{"compound": "the gas-phase protolysis RuCl4 + N2H4 → Ru(NH2NH)Cl3 + HCl", "method": "r2SCAN-D4//ωB97X-D3(BJ)", "remark": "the same calculation in ωB97M-V missed its lab check on transition metals' reaction enthalpies; a ground state's spin is unsure", "reaction enthalpy at 298 K [kJ/mol]": -75.0}
{"compound": "diamond-cubic germanium", "space_group": "Fd-3m", "system": "substitutional Ga adjacent to substitutional N, at the measured lattice, charge 0, C3v symmetry, atom: the defect's N, with 3 Ge and 1 Ga as neighbours", "method": "r²SCAN", "on-site force constant (stiffest axis, with all other atoms held) [eV/Å²]": 8.28, "on-site force constant (middle axis, with all other atoms held) [eV/Å²]": 8.24, "on-site force constant (softest axis, with all other atoms held) [eV/Å²]": 7.57}
{"compound": "intermediate in the aqueous cleavage of the Si-O bond of Si(CH3)(OH)2-OSiH3 (a cluster model of a low-k organosilicate) by HF", "system": "no further explicit waters, etchant at 1 mol/L, associative path; at this point: adduct", "method": "B3LYP-D4/C-PCM", "Si-O distance (bond to the leaving group) [Å]": 1.728, "Si-F distance (new bond) [Å]": 1.711, "angle between the new bond and the bond to the leaving group [degrees]": 162}
{"compound": "dried amorphous SiO2, with strained, exposed Si and 1.4 free OH per nm²", "system": "C atom (bonded to 2 H, N and C) of intact adsorbed (3-aminopropyl)triethoxysilane, coverage 0.69 per nm²", "method": "r2SCAN+rVV10", "remark": "one small patch, and a learned potential made the glass; the surface is metastable, as it has a lower form", "bond length C-H [Å]": 1.09, "bond length C-N [Å]": 1.49, "bond length C-C [Å]": 1.53, "height above the adsorbate-free surface's top heavy atom [Å]": 1.0}
{"compound": "SiH3CH3* splitting into CH3* and SiH3* on the (112) facet of tetragonal MoSi2, Si-terminated, with 16.9 Si per nm² preadsorbed", "system": "in-plane cell area 1.24 nm²", "method": "harmonic transition-state theory on r2SCAN+rVV10//rev-vdW-DF2", "remark": "the same calculation in rev-vdW-DF2 missed its lab check on clean surfaces' barriers; the layer has a lower arrangement that the search missed; the surface itself rearranges; counts from the reactant's rearranged layer; the top may be too high, as its layer is in a higher form than the reactant's", "log10 of the reaction probability per collision from the gas (300 °C)": -13.2}
{"compound": "cyclo[CH2CH2CH2CH2CH2CH2CHCH]* → cyclo[CH2CH2CH2CHCH2CH2CHCH]* + H* on Ir(100)", "method": "r2SCAN+rVV10//rev-vdW-DF2", "remark": "the same calculation in rev-vdW-DF2 missed its lab check", "activation barrier from the adsorbed reactant [eV]": 0.53, "energy of the transition state relative to the gas-phase reactant [eV]": -1.86}
{"compound": "the aqueous cleavage of the Si-Ge bond of SiH3-GeH3 (a cluster model of SiGe) by water (helped by H3PO4)", "system": "3 further explicit waters, etchant at 1 mol/L, direct path with no adduct", "method": "r2SCAN-D4/SMD//B3LYP-D4", "remark": "this method missed its lab check; the change with temperature is unreliable; ωB97M-V's barriers for Ge and SiGe are far above those from measured etch rates", "log10 of the Eyring rate per bond in s⁻¹ (80 °C, 1 mol/L of etchant)": -5.7, "log10 of the Eyring rate per bond in s⁻¹ (160 °C, 1 mol/L of etchant)": -4.0}
{"compound": "O-vacancy defect near the interface of an amorphous ZrO2 film on amorphous SiO2", "system": "layer: amorphous ZrO2, distance from interface 2: 2.0 Å, bonded atoms: 3 Zr", "method": "HISS", "remark": "one site in one model; a metastable level in HSE06; the glass itself may hold the carrier; not converged with the cell's size; the same calculation in HSE06 missed its lab check", "transition level above valence band of amorphous ZrO2 (+1/0) [eV]": 5.23}
{"compound": "subsurface O_i beneath Co/Si-terminated CoSi(100)", "system": "O coverage 10.3 atoms/nm² (8 per cell), most weakly bound atom at its most stable subsurface site within 2.15 Å of the surface, the rest staying adsorbed", "method": "RPBE on rescaled rev-vdW-DF2 geometries", "remark": "the same calculation in rev-vdW-DF2 missed its lab check on pure metals; reference state: metastable, as a structure with a displaced host atom lies lower", "energy relative to O on the surface [eV]": 1.19}
{"compound": "dissociation of CH2CH* into CH2C* and H* on the Si-terminated HfSi(210) surface (lattice parameters b < c < a)", "method": "RPBE//rev-vdW-DF2", "activation barrier from the adsorbed reactant [eV]": 0.89}
{"compound": "(Ga, P) co-doped monoclinic Hf0.5Zr0.5O2 (P21/c) with 3.12% Ga and 3.12% P on the cation sites", "system": "zero stress, one Hf15Zr15GaPO64 special quasirandom structure (SQS)", "method": "LDA", "remark": "not checked against measurements", "shortest edge of the pseudocubic cell [Å]": 5.094, "middle edge of the pseudocubic cell [Å]": 5.100, "longest edge of the pseudocubic cell [Å]": 5.277}
{"compound": "tin in place of an hafnium atom in amorphous Hf41Si11N48", "system": "sample mean, one value per site", "method": "RPBE on r2SCAN geometries", "remark": "not checked against measurements; a learned potential made the glass; other atoms move most in some hops; some hops end in hardly any well; sites were chosen for an easy hop of the host's atom", "barrier to hop into a neighbouring Hf vacancy [eV]": 0.66}
{"compound": "ordered Hf0.5Zr0.5O2", "space_group": "Pc", "system": "Al-for-Zr substitution adjacent to a Ta-for-Hf substitution, polar orthorhombic phase, Hf and Zr in alternate (001) planes, charge +1, spin 1/2, about C1 symmetry, nucleus: Hf with 7 O at 2.01 to 2.32 Å, 2.32 Å from the atom with the most spin", "method": "PBEsol on HSE06 geometries", "remark": "hardly checked against measurements for such a metal; a lower, rearranged state exists; the isotropic part lacks core polarization", "isotropic ¹⁷⁷Hf hyperfine coupling a [MHz]": -8.94, "axial ¹⁷⁷Hf hyperfine coupling b (A∥ = a + 2b) [MHz]": -0.16}
{"compound": "bare monoclinic HfO2(-111)", "system": "band of the antisymmetric deformation of CH3 bonded to N (8 modes per cell) at the reacting site after the step SiMe2(NMe2)2 → SiMe2(NMe2)* + NMe2*, 1.3 nm² cell", "method": "rev-vdW-DF2", "remark": "not checked against measurements; the product may have lower forms", "infrared intensity (per cell, field normal to the surface) [km/mol]": 12}
{"compound": "hexagonal lanthanum sesquioxide", "system": "Co-for-La substitution, total magnetic moment 5 μB for q = +3 and 6 μB for q = +2", "method": "DD-r2SCAN", "remark": "the same atoms are lower as another defect; may be a broken-symmetry spin state; the spin is unsure; the host also self-traps holes; such values missed their lab check", "vertical photoionization energy (hole release from charge +3) [eV]": 2.24}
{"compound": "amorphous InGaZnO4 (cooled at 3 K/ps)", "system": "O atom (of a hydroxyl; neighbours In at 2.14 Å (which has 5 O), In at 2.25 Å (5 O); H at 0.979 Å; 0.98 Å from the defect) at interstitial H (charge +1; as a hydroxyl; nearest metals In at 2.6 Å, In at 2.6 Å, In at 2.6 Å, Zn at 2.7 Å and Zn at 3.0 Å)", "method": "r2SCAN ΔSCF", "remark": "a learned potential made the glass; without the cell's charged background, about 0.2 eV higher per unit of positive charge", "core-level O 1s binding-energy shift (relative to its element's mean in the defect-free film) [eV]": 0.96}
{"compound": "(001) facet of monoclinic ZrO2 hydroxylated to 7.5 bridging OH sites per nm²", "system": "loss peak (mostly the O-H stretch of OH bonded to two Zr) in the infrared difference spectrum (after less before, reacting groups only, field normal to the surface, 20 cm-1 line width) of the step O-H* + SiMe3(NMe2) → O-SiMe3* + HNMe2, in-plane cell area of 1.1 nm²", "method": "r2SCAN+rVV10", "remark": "such values missed their lab check in r2SCAN+rVV10; the product may have lower forms", "harmonic wavenumber [cm-1]": 3812}
{"compound": "Al_4 cluster on monolayer MoSe2", "system": "energetically preferred flat adsorption geometry", "method": "r2SCAN+rVV10", "shortest Al-Al distance within the cluster [Å]": 2.61, "shortest distance to a surface Se atom [Å]": 2.59, "net Bader charge on the cluster [e]": 1.15, "net Hirshfeld spin moment on the cluster [μB]": 0.0, "adhesion energy against the free cluster frozen in this shape (positive if bound) [eV]": 2.12}
{"compound": "a-In-Zn-O (cation ratio In:Zn = 1:3)", "system": "Zn atom (neighbours O at 1.87, 1.92, 2.03 and 2.48 Å; nearest metal In at 2.77 Å; 2.54 Å from the defect) at an O vacancy (charge +2; the missing O was bonded to 4 Zn; nearest metals Zn at 2.2 Å, Zn at 2.4 Å, Zn at 2.5 Å, Zn at 2.8 Å and Zn at 3.5 Å)", "method": "HSE06 ΔSCF on r2SCAN geometries", "remark": "not checked against measurements; a learned potential made the glass; without the cell's charged background, about 0.2 eV higher per unit of positive charge", "core-level Zn 2p binding-energy shift (relative to its element's mean in the defect-free film) [eV]": 0.87}
{"compound": "cleavage of the Si–O bond in the Ga silicate model cluster Si(OH)3-OGa(OH)2(H2O) by aqueous HF", "system": "1 M etchant, 3 more waters treated explicitly, associative channel, distinct from the lowest-lying path found", "method": "PBE0-D3(BJ)/SMD//B3LYP-D4", "remark": "this method missed its lab check; the metal has fewer neighbors than in many solids, so may react far more easily than its film; the metal may hold too few waters; forms with a further bridge, which can be much lower, were left out", "Gibbs energy barrier at 25 °C (largest rise from the reactants or any minimum reached first) [kJ/mol]": 57.6}
{"compound": "monolayer of MoS2", "system": "one impact of a neutral 25 eV C atom, incident along the normal, on a line that passes 1.44 Å from S at the top and 1.89 Å from S at the top, slab at 0 K, at the moment of the greatest force on the projectile", "method": "r2SCAN+rVV10 on r2SCAN geometries", "remark": "not checked against measurements; one trajectory, not a mean", "potential energy (relative to the slab at rest and the projectile far away) [eV]": 1.73}
{"compound": "cubic ZrC (zirconium(IV) carbide)", "space_group": "Fm-3m", "system": "Cd diffusion by exchange with a vacancy, at a Zr lattice site with a paired Zr vacancy, rich limits bounded by the pure elements or by spontaneously forming vacancies, no competing compounds included", "method": "PBEsol on r2SCAN geometries", "remark": "the same calculation in r2SCAN missed its lab check; an upper bound; a lower path may be missing; diffusion in real samples may be far faster", "activation energy of diffusion with equilibrium vacancies (Zr-rich) [eV]": 9.20, "activation energy of diffusion with equilibrium vacancies (C-rich) [eV]": 8.23}
{"compound": "SiGe (F-43m) with Mn on 3.12% of the Si sites (7.3×10²⁰ cm⁻³)", "system": "ordered alloy, periodic array of neutral dopants, at the undoped r2SCAN lattice, no spin-orbit coupling", "method": "TASK on r2SCAN geometries", "remark": "not checked against measurements; its carriers are neither clearly free nor bound", "magnetic moment per dopant [μB]": 3.01, "magnetic moment on Mn [μB]": 3.96, "magnetic moment on Mn's neighbors [μB]": -0.53}
{"compound": "Re", "space_group": "P63/mmc", "system": "Ir on Re's site at the I2 stacking fault on (0001)", "method": "RPBE on r2SCAN geometries", "remark": "not checked against measurements", "segregation energy (on the site nearest the fault plane, negative if bound) [eV]": 0.266, "segregation energy (on the lowest site near the fault, negative if bound) [eV]": -0.001}
{"compound": "W-for-Hf substitution at the (100)-plane 180° ferroelectric domain wall in o-phase (Pca2_1) HfO2", "system": "tetragonal component reversed, polar layers kept in register, charge +2, site (0, 0, 0) in fractional coordinates of the non-polar parent cell, 51 Å² of wall for each defect", "method": "r2SCAN+rVV10", "remark": "not checked against measurements; uncorrected for its images' field, which can attract the wall", "binding energy to the wall (positive if they attract) [eV]": 0.157, "size of its energy difference between the two domains [eV]": 0.003}
{"compound": "bare Ta(110) slab", "system": "surface Ta atom (bonded to 10 Ta, and to Cl and Si of the adsorbate; 0.1 Å above the adsorbate-free surface's top heavy atom; one of 2 alike) beside reacted SiH2Cl2 (split into SiH (on Ta), H (on Ta) and 2 × Cl (on Ta)), surface coverage 0.81 nm⁻²", "method": "r2SCAN on r2SCAN+rVV10 geometries", "remark": "other products may be lower", "Bader charge of Ta (ground state) [e]": 0.38, "Bader charge of Ta (with the core hole, counting its charge) [e]": -0.36, "range of the initial-state Ta 4f7/2 shifts over the like atoms (highest less lowest) [eV]": 0.05}
{"compound": "H_i near the a-Al2O3/bixbyite In2O3(001) interface", "system": "7.3 Å into the bixbyite In2O3 from interface 1, bonded to 1 O at charge +1, bonded to 2 In at charge -1, Fermi level at the VBM of bixbyite In2O3, against H2 molecules", "method": "r²SCAN", "remark": "one site in one model; its depth differs with its charge; not checked against measurements", "formation energy (charge +1) [eV]": -1.96}
{"compound": "AlH(CH3)2(ads) → Al(CH3)2(ads) + H(ads) on Al-terminated RuAl(100), acac-precovered at 2.5 nm⁻²", "system": "1.61 nm² cell, acac: acetylacetonate", "method": "r2SCAN+rVV10//rev-vdW-DF2", "remark": "the same calculation in rev-vdW-DF2 missed its lab check on clean surfaces' barriers; the barrier may be too high, as the path starts above the reactants' lowest state; the layer rearranges into a higher form than its reference, and a lower one may exist", "activation barrier from the adsorbed reactant [eV]": 1.83, "reverse activation barrier from the separately adsorbed products [eV]": 1.54, "energy of the transition state relative to the gas-phase reactant [eV]": -0.13}
{"compound": "a 3-atom Fe cluster on β-Si3N4(10-10) with 4.5 NH2 and 4.5 NH per nm²", "system": "lowest form found, unreacted with the surface", "method": "PBEsol", "remark": "the same calculation in r2SCAN+rVV10 missed its lab check; may include a change of the surface itself; an atom lies within the surface; rests on an intact structure that is metastable against reacting with the surface; the flat form isn't level", "binding energy per atom against isolated adatoms (positive if bound) [eV]": 1.80, "energy to detach one atom as an isolated adatom [eV]": 3.05, "energy per atom relative to the bulk metal [eV]": 2.67, "binding energy per atom against free atoms (positive if bound) [eV]": 2.99}
{"compound": "aqueous HO2⁻ etch step that breaks the Si-O bond of the SiO2 model cluster Si(OSiH3)(OH)2-OH but not the etchant's O-O bond", "system": "with 3 extra explicit water molecules and 1 M etchant, via an associative route", "method": "ωB97M-V/C-PCM//B3LYP-D4", "remark": "this method missed its lab check; the change with temperature is unreliable", "log10 of the Eyring rate per bond in s⁻¹ (80 °C, 1 mol/L of etchant)": 2.0}
{"compound": "pristine AlN (10-10) facet", "system": "N atom (in H7NSi3; bonded to 3 Si) of reacted trisilylamine (split into H7NSi3 (on N) and 2 × H (on Al)), surface coverage 1.08 nm⁻²", "method": "r2SCAN ΔSCF on r2SCAN+rVV10 geometries", "remark": "its lab check passed, but had no case like this; other products may be lower", "core-level N 1s binding energy (from the vacuum level of the adsorbate-free surface, calibrated to one measured line) [eV]": 403.01, "core-level N 1s binding-energy shift (relative to the substrate's own line) [eV]": 1.90, "initial-state part of the N 1s shift (relative to the substrate's own line) [eV]": 1.43, "final-state (screening) part of the N 1s shift (relative to the substrate's own line) [eV]": 0.47}
{"compound": "4H-carborundum", "system": "interstitial Au atom, 4H polytype, charge +2, spin 1/2, about Cs symmetry, nucleus: Si with 4 C at 1.84 to 1.90 Å, 1 Au at 2.31 Å and 5 Si at 2.40 to 2.49 Å, part of the defect, 3.72 Å from the atom with the most spin", "method": "HSE06", "remark": "the isotropic part lacks core polarization", "principal ²⁹Si hyperfine value (smallest in size) [MHz]": -12.4, "principal ²⁹Si hyperfine value (middle in size) [MHz]": -12.9, "principal ²⁹Si hyperfine value (largest in size) [MHz]": -17.4}